Simulation summary

[r²SCAN] NaSrGaF6 (P312), neutral vacancy on the fluorine sublattice (V_{F}), 27-atom cell: net spin magnetic moment per cell = 1 μ_B, maximum spin magnetic moment on a single atom = 0.146 μ_B
[HSE] CuAuF5 (C2/c), neutral vacancy on the copper sublattice (V_{Cu}), 28-atom cell (remark: doubtful): calculated widest band gap in the vicinity of the Fermi level = 1.854 eV
[HSE] V2MoMn (P4/mmm), rhenium replacing manganese (Re_{Mn}), 1 in 8: density of electronic states g(E) within roughly 0.4 eV on either side of the Fermi level = 0.451 states/eV per atom
[HSE06+D3(BJ)] NiV2Se6 (C2/m), titanium replacing vanadium (Ti_{V}), 1 in 6: ΔE_sub = -1.06 eV
[GGA-PBEsol] Mg2Rh3Ge2 (R-3m), neutral vacancy on the germanium sublattice (V_{Ge}), 28-atom cell, from the pure elements: formation energy = 3.07 eV
[PBEsol+SOC] LaScIn (001) (P4/nmm), 7.8 Å film: specific surface energy = 0.61 J/m^2
[HSE] CaLaAgTe3 (P2_1/m): calculated min. direct gap = 1.366 eV, harmonic average of the effective mass of holes over crystal directions = 0.375 m0
[OFR2] BaMg2Si2 (I4/mmm), yttrium replacing barium (Y_{Ba}), 1 in 5 (remark: doubtful: it includes the strain energy of another functional's geometry): ΔE_sub = 0.65 eV
[GGA-PBEsol] Sn4RuP4 (P1): formation energy from the elements = -0.17 eV/atom
[GGA-PBEsol] Ru2Ir2CuAl3 (10-10) (R-3m), 4.9 Å film: density of electronic states g(E) within roughly 0.2 eV on either side of the Fermi level = 1.286 states/eV per atom
[PET-OMAD-S (machine-learned potential)] Pt4In3Ga (Fmmm) (remark: doubtful: it relaxed to a cell whose proportions differ from the given one's by over 8%): atomic volume = 16.8 A^3/atom
[r2SCAN+rVV10] MgMn2O8, two-dimensional (2D) nanosheet: IP = 8.72 eV